PBEsol + transition-state theory with r2SCAN vibrations run on Al3Ti intermetallic (space group I4/mmm, #139), stoichiometric crystal, D022 structure (remark: the same calculation in r2SCAN missed its lab check on diffusion in compounds) finished: activation energy for net-transport (non-tracer) diffusion of whole formula units in the basal plane at 300 °C = 4.19 eV, log10 D of whole formula units (D in cm²/s, net transport, not tracer) at 100 °C, perpendicular to the c axis = -56.0, log10 D of whole formula units (D in cm²/s, net transport, not tracer) at 300 °C, perpendicular to the c axis = -36.2, log10 D of whole formula units (D in cm²/s, net transport, not tracer) at 400 °C, perpendicular to the c axis = -30.8
r2SCAN + transition-state theory with r2SCAN vibrations run on titanium silicide (TiSi2) (space group Fddd, #70), 0.2 at.% excess Si, with a the shortest axis and c the longest (remark: this method missed its lab check on diffusion in compounds; leaves out a mechanism that could be faster; a lower path may exist) finished: activation energy for net-transport (non-tracer) diffusion of whole formula units along the a axis at 300 °C = 4.30 eV, log10[Df.u. (cm² s⁻¹)] for net mass transport, not tracer diffusion, at 100 °C, ∥ a = -60.1, log10[Df.u. (cm² s⁻¹)] for net mass transport, not tracer diffusion, at 300 °C, ∥ a = -39.8, log10[Df.u. (cm² s⁻¹)] for net mass transport, not tracer diffusion, at 400 °C, ∥ a = -34.2, D0 for net transport of whole formula units (not tracer), ∥ a = 0.009 cm²/s, Va of Df.u. parallel to the a-axis (net-transport diffusivity of whole formula units, not tracer) = 1.31 atomic volumes
r2SCAN + transition-state theory with r2SCAN vibrations run on AuAl2 intermetallic (space group Fm-3m, #225), 0.2 at.% excess Al (remark: this method missed its lab check on diffusion in compounds; a lower path may exist) finished: Ea(Df.u., 300 °C) for net transport of whole formula units, non-tracer = 2.72 eV, log10[Df.u. (cm² s⁻¹)] for net mass transport of complete formula units, not tracer diffusion, at 100 °C = -38.6, log10[Df.u. (cm² s⁻¹)] for net mass transport of complete formula units, not tracer diffusion, at 300 °C = -25.7, log10[Df.u. (cm² s⁻¹)] for net mass transport of complete formula units, not tracer diffusion, at 400 °C = -22.2, pre-exponential term in the Arrhenius fit of the net-transport diffusivity of entire formula units (not a tracer diffusivity) = 0.02 cm²/s, activation volume ΔV* of the net-transport diffusion coefficient of complete formula units (not a tracer coefficient) = 0.56 atomic volumes
r2SCAN + transition-state theory with r2SCAN vibrations run on Ni5Al3 intermetallic (space group Cmmm, #65), 0.2 at.% excess Ni, with the a axis shorter than b (remark: this method missed its lab check on diffusion in compounds; a lower path may exist) finished: Ea(Df.u., ∥ b, 300 °C) for net transport of whole formula units, non-tracer = 3.41 eV, log10[Df.u. (cm² s⁻¹)] for net mass transport, not tracer diffusion, at 100 °C, ∥ b = -46.7, log10[Df.u. (cm² s⁻¹)] for net mass transport, not tracer diffusion, at 300 °C, ∥ b = -30.7, log10[Df.u. (cm² s⁻¹)] for net mass transport, not tracer diffusion, at 400 °C, ∥ b = -26.3, Arrhenius prefactor for net mass transport of formula units along [010], non-tracer diffusivity = 0.2 cm²/s, ΔV* of the net-transport diffusivity of whole formula units (not tracer), along b = 0.80 atomic volumes
PBEsol + transition-state theory with r2SCAN vibrations run on iridium silicide (IrSi) (space group Pnma, #62), 0.2 at.% excess Ir (remark: the same calculation in r2SCAN missed its lab check on diffusion in compounds; the perfect crystal would probably distort at 0 K; a lower path may exist; the crystal distorts easily, so it may depend on the cell; may not be converged with the cell's size) finished: Ea(Df.u., ∥ c, 300 °C) for net transport of whole formula units, non-tracer = 2.70 eV, common logarithm of the c-axis net-transport diffusivity (not the tracer value) of whole formula units in cm²/s at 100 °C = -41.6, common logarithm of the c-axis net-transport diffusivity (not the tracer value) of whole formula units in cm²/s at 300 °C = -29.0, common logarithm of the c-axis net-transport diffusivity (not the tracer value) of whole formula units in cm²/s at 400 °C = -25.4
r2SCAN + transition-state theory with r2SCAN vibrations run on OsAl intermetallic (space group Pm-3m, #221), 0.2 at.% excess Os (remark: this method missed its lab check on diffusion in compounds; a lower path may exist; uses lower magnetic states in which it wasn't relaxed) finished: Ea(Df.u., 300 °C) for net transport of whole formula units, non-tracer = 4.47 eV, log10[Df.u. (cm² s⁻¹)] for net mass transport of complete formula units, not tracer diffusion, at 100 °C = -65.2, log10[Df.u. (cm² s⁻¹)] for net mass transport of complete formula units, not tracer diffusion, at 300 °C = -42.6, log10[Df.u. (cm² s⁻¹)] for net mass transport of complete formula units, not tracer diffusion, at 400 °C = -37.0, pre-exponential term in the Arrhenius fit of the net-transport diffusivity of entire formula units (not a tracer diffusivity) = 0.0005 cm²/s, activation volume ΔV* of the net-transport diffusion coefficient of complete formula units (not a tracer coefficient) = 0.96 atomic volumes
PBEsol + transition-state theory with r2SCAN vibrations run on PdSi (space group Pnma), stoichiometric crystal (remark: the same calculation in r2SCAN missed its lab check on diffusion in compounds; a lower path may exist) finished: activation energy for net-transport (non-tracer) diffusion of whole formula units along the a axis at 300 °C = 2.60 eV, log10[Df.u. (cm² s⁻¹)] for net mass transport, not tracer diffusion, at 100 °C, ∥ a = -36.8, log10[Df.u. (cm² s⁻¹)] for net mass transport, not tracer diffusion, at 300 °C, ∥ a = -24.5, log10[Df.u. (cm² s⁻¹)] for net mass transport, not tracer diffusion, at 400 °C, ∥ a = -21.1
RPBE + transition-state theory with r2SCAN vibrations run on osmium silicide (OsSi) (space group Pm-3m, #221), stoichiometric crystal (remark: the same calculation in r2SCAN missed its lab check on diffusion in compounds; a lower path may exist) finished: Ea(Df.u., 300 °C) for net transport of whole formula units, non-tracer = 4.41 eV, log10[Df.u. (cm² s⁻¹)] for net mass transport of complete formula units, not tracer diffusion, at 100 °C = -60.0, log10[Df.u. (cm² s⁻¹)] for net mass transport of complete formula units, not tracer diffusion, at 300 °C = -39.2, log10[Df.u. (cm² s⁻¹)] for net mass transport of complete formula units, not tracer diffusion, at 400 °C = -33.4
PBEsol + transition-state theory with r2SCAN vibrations run on Al3Ni (space group Pnma), stoichiometric crystal (remark: the same calculation in r2SCAN missed its lab check on diffusion in compounds; leaves out a mechanism that could be faster; a lower path may exist) finished: Ea(Df.u., ∥ c, 300 °C) for net transport of whole formula units, non-tracer = 2.50 eV, common logarithm of the c-axis net-transport diffusivity (not the tracer value) of whole formula units in cm²/s at 100 °C = -34.0, common logarithm of the c-axis net-transport diffusivity (not the tracer value) of whole formula units in cm²/s at 300 °C = -22.2, common logarithm of the c-axis net-transport diffusivity (not the tracer value) of whole formula units in cm²/s at 400 °C = -18.9
PBEsol + transition-state theory with r2SCAN vibrations run on LuSi (space group Cmcm), 0.2 at.% excess Si (remark: the same calculation in r2SCAN missed its lab check on diffusion in compounds; a lower path may exist) finished: Ea(Df.u., ∥ b, 300 °C) for net transport of whole formula units, non-tracer = 3.44 eV, log10[Df.u. (cm² s⁻¹)] for net mass transport, not tracer diffusion, at 100 °C, ∥ b = -48.0, log10[Df.u. (cm² s⁻¹)] for net mass transport, not tracer diffusion, at 300 °C, ∥ b = -31.8, log10[Df.u. (cm² s⁻¹)] for net mass transport, not tracer diffusion, at 400 °C, ∥ b = -27.3
RPBE + transition-state theory with r2SCAN vibrations run on CuAl2 (space group I4/mcm), stoichiometric crystal (remark: the same calculation in r2SCAN missed its lab check on diffusion in compounds; a lower path may exist) finished: Ea(Df.u., ∥ c, 300 °C) for net transport of whole formula units, non-tracer = 1.71 eV, common logarithm of the c-axis net-transport diffusivity (not the tracer value) of whole formula units in cm²/s at 100 °C = -24.1, common logarithm of the c-axis net-transport diffusivity (not the tracer value) of whole formula units in cm²/s at 300 °C = -16.2, common logarithm of the c-axis net-transport diffusivity (not the tracer value) of whole formula units in cm²/s at 400 °C = -13.9
r2SCAN + transition-state theory with r2SCAN vibrations run on Al3V intermetallic (space group I4/mmm, #139), 0.2 at.% excess Al, D022 structure (remark: this method missed its lab check on diffusion in compounds; a lower path may exist; uses lower magnetic states in which it wasn't relaxed) finished: Ea(Df.u., ∥ c, 300 °C) for net transport of whole formula units, non-tracer = 4.87 eV, common logarithm of the c-axis net-transport diffusivity (not the tracer value) of whole formula units in cm²/s at 100 °C = -64.9, common logarithm of the c-axis net-transport diffusivity (not the tracer value) of whole formula units in cm²/s at 300 °C = -41.9, common logarithm of the c-axis net-transport diffusivity (not the tracer value) of whole formula units in cm²/s at 400 °C = -35.5, pre-exponential factor of the net-transport (non-tracer) diffusion coefficient of whole formula units along the c axis = 8 cm²/s, ΔV* of the net-transport diffusivity of whole formula units (not tracer), along c = 1.44 atomic volumes
RPBE + transition-state theory with r2SCAN vibrations run on Al3Y intermetallic (space group P63/mmc, #194), stoichiometric crystal (remark: the same calculation in r2SCAN missed its lab check on diffusion in compounds; a lower path may exist) finished: Ea(Df.u., ∥ c, 300 °C) for net transport of whole formula units, non-tracer = 4.42 eV, common logarithm of the c-axis net-transport diffusivity (not the tracer value) of whole formula units in cm²/s at 100 °C = -56.9, common logarithm of the c-axis net-transport diffusivity (not the tracer value) of whole formula units in cm²/s at 300 °C = -36.0, common logarithm of the c-axis net-transport diffusivity (not the tracer value) of whole formula units in cm²/s at 400 °C = -30.2
PBEsol + transition-state theory with r2SCAN vibrations run on RuAl intermetallic (space group Pm-3m, #221), stoichiometric crystal (remark: the same calculation in r2SCAN missed its lab check on diffusion in compounds; uses lower magnetic states in which it wasn't relaxed; a lower path may exist) finished: Ea(Df.u., 300 °C) for net transport of whole formula units, non-tracer = 5.02 eV, log10[Df.u. (cm² s⁻¹)] for net mass transport of complete formula units, not tracer diffusion, at 100 °C = -67.8, log10[Df.u. (cm² s⁻¹)] for net mass transport of complete formula units, not tracer diffusion, at 300 °C = -44.2, log10[Df.u. (cm² s⁻¹)] for net mass transport of complete formula units, not tracer diffusion, at 400 °C = -37.6
r2SCAN + transition-state theory with r2SCAN vibrations run on lanthanum silicide (LaSi2) (space group I41/amd, #141), 0.2 at.% excess La (remark: this method missed its lab check on diffusion in compounds; leaves out a mechanism that could be faster; a lower path may exist) finished: activation energy for net-transport (non-tracer) diffusion of whole formula units in the basal plane at 300 °C = 4.11 eV, log10 D of whole formula units (D in cm²/s, net transport, not tracer) at 100 °C, perpendicular to the c axis = -54.1, log10 D of whole formula units (D in cm²/s, net transport, not tracer) at 300 °C, perpendicular to the c axis = -34.7, log10 D of whole formula units (D in cm²/s, net transport, not tracer) at 400 °C, perpendicular to the c axis = -29.4, basal-plane Arrhenius prefactor of the formula-unit diffusivity for net mass transport, non-tracer = 30 cm²/s, activation volume of the effective mass-transport diffusion coefficient of complete formula units, non-tracer, ⊥ c = 2.59 atomic volumes
PBEsol + transition-state theory with r2SCAN vibrations run on ZrSi2 (space group Cmcm), stoichiometric crystal (remark: the same calculation in r2SCAN missed its lab check on diffusion in compounds; a lower path may exist) finished: Ea(Df.u., ∥ c, 300 °C) for net transport of whole formula units, non-tracer = 4.90 eV, common logarithm of the c-axis net-transport diffusivity (not the tracer value) of whole formula units in cm²/s at 100 °C = -65.2, common logarithm of the c-axis net-transport diffusivity (not the tracer value) of whole formula units in cm²/s at 300 °C = -42.1, common logarithm of the c-axis net-transport diffusivity (not the tracer value) of whole formula units in cm²/s at 400 °C = -35.7
PBEsol + transition-state theory with r2SCAN vibrations run on TiSi (space group Pnma), stoichiometric crystal (remark: the same calculation in r2SCAN missed its lab check on diffusion in compounds; leaves out a mechanism that could be faster; a lower path may exist) finished: activation energy for net-transport (non-tracer) diffusion of whole formula units along the a axis at 300 °C = 5.73 eV, log10[Df.u. (cm² s⁻¹)] for net mass transport, not tracer diffusion, at 100 °C, ∥ a = -75.8, log10[Df.u. (cm² s⁻¹)] for net mass transport, not tracer diffusion, at 300 °C, ∥ a = -48.8, log10[Df.u. (cm² s⁻¹)] for net mass transport, not tracer diffusion, at 400 °C, ∥ a = -41.3
RPBE + transition-state theory with r2SCAN vibrations run on hafnium silicide (HfSi) (space group Pnma, #62), stoichiometric crystal (remark: the same calculation in r2SCAN missed its lab check on diffusion in compounds; a lower path may exist) finished: Ea(Df.u., ∥ b, 300 °C) for net transport of whole formula units, non-tracer = 5.14 eV, log10[Df.u. (cm² s⁻¹)] for net mass transport, not tracer diffusion, at 100 °C, ∥ b = -69.3, log10[Df.u. (cm² s⁻¹)] for net mass transport, not tracer diffusion, at 300 °C, ∥ b = -45.1, log10[Df.u. (cm² s⁻¹)] for net mass transport, not tracer diffusion, at 400 °C, ∥ b = -38.4
RPBE + transition-state theory with r2SCAN vibrations run on Al5Mo (space group R-3c), 0.2 at.% excess Al (remark: the same calculation in r2SCAN missed its lab check on diffusion in compounds; a lower path may exist) finished: activation energy for net-transport (non-tracer) diffusion of whole formula units in the basal plane at 300 °C = 3.82 eV, log10 D of whole formula units (D in cm²/s, net transport, not tracer) at 100 °C, perpendicular to the c axis = -53.6, log10 D of whole formula units (D in cm²/s, net transport, not tracer) at 300 °C, perpendicular to the c axis = -35.6, log10 D of whole formula units (D in cm²/s, net transport, not tracer) at 400 °C, perpendicular to the c axis = -30.6
RPBE + transition-state theory with r2SCAN vibrations run on HfAl intermetallic (space group Cmcm, #63), 0.2 at.% excess Al (remark: the same calculation in r2SCAN missed its lab check on diffusion in compounds; a lower path may exist) finished: Ea(Df.u., ∥ b, 300 °C) for net transport of whole formula units, non-tracer = 3.83 eV, log10[Df.u. (cm² s⁻¹)] for net mass transport, not tracer diffusion, at 100 °C, ∥ b = -54.2, log10[Df.u. (cm² s⁻¹)] for net mass transport, not tracer diffusion, at 300 °C, ∥ b = -36.3, log10[Df.u. (cm² s⁻¹)] for net mass transport, not tracer diffusion, at 400 °C, ∥ b = -31.2
PBEsol + transition-state theory with r2SCAN vibrations run on Pt2Al3 intermetallic (space group P-3m1, #164), 0.2 at.% excess Pt (remark: the same calculation in r2SCAN missed its lab check on diffusion in compounds; a lower path may exist) finished: activation energy for net-transport (non-tracer) diffusion of whole formula units in the basal plane at 300 °C = 2.18 eV, log10 D of whole formula units (D in cm²/s, net transport, not tracer) at 100 °C, perpendicular to the c axis = -32.6, log10 D of whole formula units (D in cm²/s, net transport, not tracer) at 300 °C, perpendicular to the c axis = -22.3, log10 D of whole formula units (D in cm²/s, net transport, not tracer) at 400 °C, perpendicular to the c axis = -19.5
RPBE + transition-state theory with r2SCAN vibrations run on calcium silicide (CaSi2) (space group R-3m, #166), 0.2 at.% excess Si (remark: the same calculation in r2SCAN missed its lab check on diffusion in compounds; a lower path may exist) finished: Ea(Df.u., ∥ c, 300 °C) for net transport of whole formula units, non-tracer = 4.75 eV, common logarithm of the c-axis net-transport diffusivity (not the tracer value) of whole formula units in cm²/s at 100 °C = -64.0, common logarithm of the c-axis net-transport diffusivity (not the tracer value) of whole formula units in cm²/s at 300 °C = -41.6, common logarithm of the c-axis net-transport diffusivity (not the tracer value) of whole formula units in cm²/s at 400 °C = -35.4